Computed values

a free-standing (11-20) film of 3 cation layers cut from hexagonal (P-3m1) La2O3, indexed on a 3.9 × 3.9 × 6.1 Å cell, bare by r2SCAN+rVV10 (remark: not checked against measurements) -> separation of cation layers 1 and 2 (layer 1 outermost, mean of the two faces) 1.898 Å
a free-standing (101) film of 5 cation layers cut from tetragonal (P42/nmc) HfO2, indexed on a 3.6 × 3.6 × 5.2 Å cell, with 4 HF taken up on each face per 45 Å² cell by r2SCAN+rVV10 (remark: not checked against measurements; it may have no barrier to the lower form; sensitive to the arrangement of H; only metastable) -> cation interlayer distance d_1,2, counted from the higher-vacuum-level face 2.983 Å, cation interlayer distance d_2,3, counted from the higher-vacuum-level face 2.959 Å, cation interlayer distance d_3,4, counted from the higher-vacuum-level face 2.962 Å, cation interlayer distance d_4,5, counted from the higher-vacuum-level face 2.984 Å
a free-standing (-111) film of 2 cation layers cut from monoclinic (P21/c) ZrO2, with 4 × (O replaced by 2 F) on each face per 44 Å² cell by r2SCAN+rVV10 (remark: not checked against measurements; it may have no barrier to the lower form; only metastable) -> cation interlayer distance d_1,2, counted from the higher-vacuum-level face 3.372 Å
a free-standing (011) film of 6 cation layers cut from polar orthorhombic (Pca21) Hf0.5Zr0.5O2, polar axis c, Hf and Zr in alternate planes, with 3 H2O taken up on each face and 1 × (H⁺ taken off on the positive face and H⁺ added on the negative face) per 37 Å² cell by r2SCAN+rVV10 (remark: not checked against measurements) -> interlayer spacing between cation layers 1 and 2 (numbered from the positively polarized surface) 1.685 Å, interlayer spacing between cation layers 2 and 3 (numbered from the positively polarized surface) 1.832 Å, interlayer spacing between cation layers 3 and 4 (numbered from the positively polarized surface) 1.770 Å, interlayer spacing between cation layers 4 and 5 (numbered from the positively polarized surface) 1.810 Å, interlayer spacing between cation layers 5 and 6 (numbered from the positively polarized surface) 1.706 Å
freestanding (110)-oriented film of rocksalt MgO (Fm-3m, 10 cation layers thick), (2×2) surface cell of 50 Å², 3 H2O adsorbed per side by r2SCAN+rVV10 (remark: not checked against measurements; sensitive to the arrangement of H) -> cation interlayer distance d_1,2, counted from the higher-vacuum-level face 1.513 Å, cation interlayer distance d_2,3, counted from the higher-vacuum-level face 1.469 Å, cation interlayer distance d_3,4, counted from the higher-vacuum-level face 1.487 Å, cation interlayer distance d_4,5, counted from the higher-vacuum-level face 1.477 Å, cation interlayer distance d_5,6, counted from the higher-vacuum-level face 1.484 Å, cation interlayer distance d_6,7, counted from the higher-vacuum-level face 1.476 Å
free-standing TiO2(100) thin film (rutile, P42/mnm, 6 cation layers), (2×2) surface cell of 54 Å², 8 H2O adsorbed per side by r2SCAN+rVV10 (remark: not checked against measurements) -> separation of cation layers 1 and 2 (layer 1 outermost, mean of the two faces) 2.285 Å, separation of cation layers 2 and 3 (layer 1 outermost, mean of the two faces) 2.314 Å, separation of cation layers 3 and 4 (layer 1 outermost, mean of the two faces) 2.281 Å
unsupported (11-20) slab of corundum-type α-Ga2O3 (space group R-3c) containing 3 cation layers, indices in the a, b, c = 5.0, 5.0, 13.4 Å setting, adsorbate-free by r2SCAN+rVV10 (remark: not checked against measurements; it may have no barrier to the lower form; only metastable) -> separation of cation layers 1 and 2 (layer 1 outermost, mean of the two faces) 2.489 Å
unsupported (11-20) slab of corundum-type α-Al2O3 (space group R-3c) containing 6 cation layers, hkl in the 4.8 × 4.8 × 13.0 Å cell setting, O → 2 F substitution at a coverage of 2 per 36 Å² on each surface by r2SCAN+rVV10 (remark: not checked against measurements) -> separation of cation layers 1 and 2 (layer 1 outermost, mean of the two faces) 2.390 Å, separation of cation layers 2 and 3 (layer 1 outermost, mean of the two faces) 2.375 Å, separation of cation layers 3 and 4 (layer 1 outermost, mean of the two faces) 2.376 Å